First-principles data

Formula	Space group	System	Method	Remark	Result
Ga2AlInO6	#146	-	GGA-PBE	doubtful	harmonic average of the effective mass of holes over crystal directions 1.528 m0
W2Ag(11-20) surface	#164	4.6 Å thick	r²SCAN	-	work function 4.9 eV